First-principles data

otherwise chlorine-terminated Si(001)-2×1 surface, reaction F* + H* → HF(g) (recombinative desorption) at the two atoms of one dimer (Ge-F and Ge-H), calculated in a cell of 2.36 square nanometers | r2SCAN+rVV10 | saddle-point distance R(F···H) of the bond formed in the reaction 1.22 Å | TS bond length of the scissile Ge-H bond 1.83 Å | TS bond length of the scissile Ge-F bond 1.99 Å | lower bound for the imaginary frequency ν‡ at the saddle point 1090 1/cm